Calculated properties

1. cubic PdCu3 (110) deposited on orthorhombic ScAlN2 (100) [wurtzite (11-20)], lattice match 4: r2SCAN+rVV10 (remark: this method failed a lab check: work of separation) separation work 2.14 J/m^2
2. InOBr on ZrS2: HSE06 with r2SCAN's spin-orbit shift calculated bandgap of ZrS2 1.98 eV, calculated bandgap of InOBr 3.65 eV
3. In0.25Al0.25Ga0.5P/Al0.9375Ga0.0625As0.125P0.875 interface on GaP(001): HSE06 with spin–orbit coupling electron barrier from In0.25Al0.25Ga0.5P into Al0.9375Ga0.0625As0.125P0.875 -0.335 eV, hole barrier from In0.25Al0.25Ga0.5P into Al0.9375Ga0.0625As0.125P0.875 0.406 eV, calculated bandgap of In0.25Al0.25Ga0.5P 2.01 eV, calculated bandgap of Al0.9375Ga0.0625As0.125P0.875 2.08 eV
4. Pm-3m ZrIr3(110) on Pnma Sr3GeO(100): r2SCAN+rVV10 closest atomic contact across the interface 2.42 Å, interface dipole potential 2.91 eV
5. β′-NbRu (111) deposited on orthorhombic Sr3As4 (010): r2SCAN+rVV10 closest atomic contact across the interface 2.48 Å, interface dipole potential 1.41 eV
6. anti-Ruddlesden–Popper Ca4Bi2O (001) deposited on orthorhombic YF3 (010): r2SCAN+rVV10 separation work 0.451 J/m^2, closest atomic contact across the interface 2.31 Å, interface dipole potential 0.102 eV
7. fcc Pd (111) deposited on hexagonal ZrB2 (0001), lattice match 2: r2SCAN+rVV10 separation work 5.51 J/m^2, closest atomic contact across the interface 2.50 Å, work function difference (Pd minus ZrB2) 0.631 eV
8. rhombohedral MnTiO3 (10-14) contacted by tetragonal MnIr (112): r2SCAN+rVV10 with HSE06 band edges (remark: this method failed a lab check: a barrier's change between two metals on one substrate) n-type SBH 1.29 eV, p-type SBH 2.06 eV